DFT results

At the rev-vdW-DF2 level, CN-covered Al-terminated θ-CuAl2(001) (supercell area of 1.46 nm²) (remark: not checked against measurements) shows a mean energy of formation per adspecies at a surface density of 0.7 nm⁻², relative to CH4(g), NH3(g) and H2(g) of 2.12 eV and a mean energy of formation per adspecies at a surface density of 2.7 nm⁻², relative to CH4(g), NH3(g) and H2(g) of 2.22 eV.

According to r²SCAN+rVV10//rev-vdW-DF2, CHNH2* → CNH2* + H* on the Si-terminated NbSi2(10-12) surface (remark: the same calculation in rev-vdW-DF2 missed its lab check; the surface itself rearranges) has a reaction barrier measured from the adsorbed reactant of 0.82 eV.

At the scalar-relativistic ωB97M-V level, the arsenic–rhenium neutral-atom pair in isolation (lowest-lying state found, unrestricted orbitals) (remark: unlike r2SCAN's) shows a 2M_S at R = 1.4 Å of 2, a 2M_S at R = 1.5 Å of 2, a 2M_S at R = 1.6 Å of 2 and a 2M_S at R = 1.8 Å of 2.

According to HSE06 on r²SCAN geometries, an O atom (neighbours Ga at 1.86 Å (which has 4 O), Ga at 1.86 Å (3 O), Ga at 1.90 Å (4 O); 3.14 Å from the defect) at an O vacancy holding one H (charge 0; as H on metal; the missing O was bonded to 3 Ga; nearest metals Ga at 1.6 Å, Ga at 1.8 Å, Ga at 2.0 Å, Ga at 3.2 Å and Ga at 3.4 Å) in amorphous-phase Ga2O3 (remark: a learned potential made the glass; this form is never the stable one in HSE06) has a l = 0 component of the spin population in the atom's PAW augmentation sphere of 0.007 electrons and a p spin population ρp inside the atom's PAW sphere of 0.038 electrons.

At the DFT (PBEsol) level, S substituting for Co at the coincidence interface of Si-terminated CoSi2(111) with Ta-terminated WC-type TaN(0001) (one solute atom per 0.86 nm², matched at 7:12 surface cells, rotated by 10.9°, TaN strained by -2.2% and -2.2%) (remark: the same calculation in r2SCAN missed its lab check; an idealized interface, with no sites tried inside the TaN; the conductor would break within itself first) shows a Rice-Wang embrittlement energy per solute atom, signed negative for embrittlers and positive for cohesion enhancers, solute ending up on the CoSi2 fracture surface of -1.82 eV.

According to DFT (PBEsol), ThSi2-type barium digermanide (crystal structure from r2SCAN) has a ballistic-limit conductance per cross-sectional area, current crossing the (001) plane of 0.182 ×10¹⁵ S/m², a ballistic-limit conductance per cross-sectional area, current crossing the (100) plane of 0.230 ×10¹⁵ S/m², a ballistic-limit conductance per cross-sectional area, current crossing the (110) plane of 0.241 ×10¹⁵ S/m², a ballistic-limit conductance per cross-sectional area, current crossing the (101) plane of 0.228 ×10¹⁵ S/m² and a ballistic-limit conductance per cross-sectional area, current crossing the (111) plane of 0.240 ×10¹⁵ S/m².

At the HSE06 on r²SCAN+rVV10 geometries level, HfO2, tetragonal, S.G. P42/nmc (pinned to the (011) surface mesh of the polar phase at +3% biaxial strain, own lowest-energy film orientation) (remark: not checked against measurements; the tetragonal cell is distorted, and is tetragonal only on average) shows an E_HOMO − E_HOMO(polar Pca2_1 film), anion-aligned of 0.01 eV and a CBO with respect to the polar Pca21 film, aligned at the anions of -0.31 eV.

At the ωB97M-V//ωB97X-D3(BJ) level, the ionizing collision of an electron with a free GeF2 molecule producing GeF + F⁺ + 2e (remark: not checked against measurements) shows a thermochemical onset at 0 K of 23.07 eV.

At the ωB97M-V//r²SCAN+rVV10 level, RuCpEt(CO)2 adsorbed on 4H-SiC(0001), with one OH on each top Si atom (adsorbed as the whole molecule, 1.02 per square nanometre) (remark: not checked against measurements; an idealized termination) shows an E_slab+ads − E_slab − E_ads,free of -0.70 eV.

According to scalar-relativistic Hartree-Fock, the neon–yttrium neutral-atom pair in isolation (ΔE = E_pair − ΣE_atom, lowest electronic state identified) (remark: not checked against measurements) has an interaction potential at an internuclear distance of 1.1 Å of 47.03 eV, an interaction potential at an internuclear distance of 1.2 Å of 32.36 eV, an interaction potential at an internuclear distance of 1.3 Å of 22.14 eV, an interaction potential at an internuclear distance of 1.4 Å of 15.00 eV, an interaction potential at an internuclear distance of 1.5 Å of 10.08 eV and an interaction potential at an internuclear distance of 1.6 Å of 6.753 eV.

At the HSE06-D3//r²SCAN+rVV10 level, C2H6 adsorbed on fluorinated rutile TiO2(110), with 5.2 terminal F and 5.2 bridging F per nm² (coverage 0.87 per nm², intact) (remark: not checked against measurements; depends on the slab's thickness; the surface is metastable, as it has a lower form) shows an E_slab+ads − E_slab − E_ads,free of -0.25 eV.

At the ωB97M-V/SMD//B3LYP-D4 with no outer waters level, the aqueous equilibrium [In(H2O)6]³⁺ + CHN4⁻ ⇌ [In(CHN4)(H2O)5]²⁺ + H2O (ligand, in any protonation state: tetrazolate) (remark: this method missed its lab check; the method's mean absolute error on like measurements is 8.1 log units) shows a decadic logarithm of the complexation constant at 25 °C of 8.8 and a standard Gibbs free energy of reaction at 25 °C of -50.2 kJ/mol.

According to rev-vdW-DF2, gaseous W(NtBu)2(py)2Cl2 (from the crystal with space group Pna21, 4 formula units per primitive cell) has a magnitude of the molecular dipole of 5.16 D, a W-Cl bond length (avg.) of 2.403 Å and a W-N bond length (avg.) of 2.110 Å.

At the B2GP-PLYP-D3(BJ)//ωB97X-D3(BJ) level, the gas-phase dissociative electron attachment e⁻ + SiH3(nBu) → SiH3 + nBu⁻ (remark: not checked against measurements) shows a thermochemical onset at 0 K of 3.66 eV.

At the rev-vdW-DF2 level, RuO4* → RuO3* + O* on Ru(0001) precovered with 9.8 O/nm² (supercell area of 1.02 nm²) (remark: this method puts whole depositions too far uphill) shows a reaction energy relative to isolated adsorbed species, without coadsorbate interactions of -1.02 eV.

According to DFT (PBEsol), monoclinic (P21/c) ZrO2 with Ga on 6.25% of the cation sites and compensating vacancies on 1.56% of the O sites (clamped to the polar phase's (111) plane at +2% biaxial strain, in its own lowest orientation, one quasi-random Zr30Ga2O63 cell) (remark: not checked against measurements) has a mean optical dielectric constant of 5.41.

According to r²SCAN on r²SCAN+rVV10 geometries, a freestanding (110)-oriented ZrO2 thin film 8 cation layers thick, cut from the ferroelectric orthorhombic Pca2_1 phase (top and bottom surfaces each with 4 adsorbed H2O per 37 Å² cell, polar direction c) (remark: not checked against measurements) has an energy measured from the monoclinic (P21/c) bulk and a reservoir of free H2O at 0 K of -140.9 meV per cation and a relative energy of the parent bulk polymorph, referenced to bulk monoclinic P21/c of 50.0 meV per cation.

At the ωB97X-D3(BJ) level, gaseous InCl2(NMe2)⁻ (doublet, anion of: dichloro(dimethylamido)indium) shows a Hirshfeld atomic charge of In of 0.26 e, a charge on each chlorine atom by Hirshfeld partitioning of -0.43 e, a Hirshfeld group charge q(NMe₂) of -0.40 e, a Hirshfeld ρs(In) of 0.65, a Hirshfeld spin density on each chlorine atom of 0.09 and a Hirshfeld ρ_spin(NMe₂) of 0.18.

According to ωB97M-V//ωB97X-D3(BJ), gaseous AlH2(NMe2) (name: (dimethylamido)dihydridoaluminium) has a proportion of N 2p character in the vertically ionised molecular orbital of 70 %, a proportion of H 1s character in the vertically ionised molecular orbital of 18 %, a proportion of Al 3p character in the vertically ionised molecular orbital of 7 % and a hole-orbital RMS radius (vertical ionisation) of 1.5 Å.

According to HSE06 on r²SCAN geometries (VASP), Sb_As at the (111) CTB in boron arsenide (space group F-43m, #216) (rotation twin, charge state 0, relative to the same site in the bulk) (remark: not checked against measurements) has a relative energy of the site with local hexagonal stacking 1.1 Å from the fault midplane on the cation-face side of -0.060 eV and a relative energy of the site in a cubic-stacked layer 1.7 Å from the fault centre towards the anion-terminated face of -0.024 eV.

At the PBEsol + Boltzmann transport with a constant mean free path level, BaCu2Sb2 (space group P4/nmm) (r2SCAN structure) (remark: the same calculation in r2SCAN missed its lab check; so anisotropic that a polycrystal's value can lie far from the mean) shows an ordinary low-field Hall coefficient RH for B ∥ a at 295 K (negative for electrons) of 6.53 ×10⁻¹⁰ m³/C, a low-field ordinary Hall coefficient RH at 295 K for B ∥ c of 1.98 ×10⁻¹⁰ m³/C and an ordinary Hall coefficient R0 in the weak-field limit at 295 K, averaged over directions (negative for electron-like carriers) of 5.01 ×10⁻¹⁰ m³/C.

According to DD-RSH-CAM, P on O's site in rhombohedral YOF (space group R-3m) has a closest phosphorus–yttrium distance, charge state -1 of 2.50 Å and a displacement of P from the lattice site in charge state -1 of 0.39 Å.

At the HSE06 hybrid DFT level, the (Sc_Ga–Vac_Ga) defect complex in gallium nitride (net spin moment: 1 μB for charge -2, 0 μB for charge -3) (remark: the carrier changes its orbital on the way; such barriers missed their lab check, and real ones can be far lower) shows an electron capture barrier Eb (classical, CCD, initial charge state q = -2) of 0.06 eV, a Marcus electron-capture barrier, q = -2 of 0.08 eV and a nonradiative hole capture barrier in the Marcus approximation, charge state -3 before capture of 1.00 eV.

According to HSE06 on r²SCAN+rVV10 geometries, a 5-layer stack of MoS2 in AbA BcB CaC AbA CaC stacking (stacking written from the bottom layer up, anion sites capitalized) (remark: not checked against measurements) has a computed band gap Eg of 1.4 eV.